Within LAK on r2SCAN geometries, an O atom (bonded to 1 In and 2 Ga at 1.87 to 2.20 Å) in amorphous InGaZnO4 of low density (5.24 g/cm³) (defect-free, quenched sample 8) (remark: such values missed their lab check; a learned potential made the glass) is found to have a ¹⁷O quadrupolar coupling constant C_Q of 5.95 MHz.
An O atom (bonded to 1 In and 3 Zn; 3.71 Å from the defect) at interstitial H (charge +1; as a hydroxyl; nearest metals Zn at 2.4 Å, Zn at 2.5 Å, Zn at 2.6 Å, In at 2.8 Å and In at 3.6 Å) in amorphous oxide with a metal composition of In:Ga:Zn = 4:2:3 was studied in HSE06 on r2SCAN geometries (remark: such values missed their lab check; a learned potential made the glass; includes a lasting rearrangement of the glass), where its ¹⁷O quadrupolar coupling constant C_Q equals 2.40 MHz.
An O atom (of a hydroxyl; neighbours Ga at 1.91 Å (which has 5 O), Zn at 2.02 Å (4 O); H at 0.989 Å; 0.99 Å from the defect) at interstitial H (charge -1; as a hydroxyl; nearest metals Zn at 2.3 Å, Ga at 2.4 Å, Zn at 2.7 Å, In at 2.8 Å and Ga at 2.8 Å) in amorphous oxide with a metal composition of In:Ga:Zn = 3:1:2 was studied in HSE06 on r2SCAN geometries (remark: such values missed their lab check; a learned potential made the glass; it may ionize in a larger cell; metals trap two of the electrons, and in HSE06 such forms are almost never as stable as charge +1; includes a lasting rearrangement of the glass), where its ¹⁷O quadrupolar coupling constant C_Q equals -4.95 MHz and its ηQ equals 0.28.